Computed values

When GaNi5P2 (space group Immm) is calculated with r²SCAN, the states at the Fermi level is 0.55 per eV per atom.

When Sn4Au2Ba3 (space group C2/m) is calculated with r²SCAN, the states at the Fermi level is 0.51 per eV per atom.